Cl-terminated Si(100)-(2×1) (one Cl per dimer atom), etch step Cl2(g) → Cl (on the site's neighbour Si) + Cl (on the site's own Si), with the surface's Si-Si parted (the first reaction of Cl2 near the Si-O back bond of (*O)(*Si)(*SiCl)SiCl; O inserted in one of its back bonds), 1.18 nm² cell | r2SCAN+rVV10 | Cl-Cl distance at the transition state (a bond that the reaction breaks): 2.14 Å